First-principles data

## migration of H along a Σ3 [1-10](112) symmetric tilt grain boundary in fcc-Rh
r2SCAN meta-GGA results
remark: this method missed its lab check
segregation energy from its most stable site in bulk Rh (negative if bound): -0.28 eV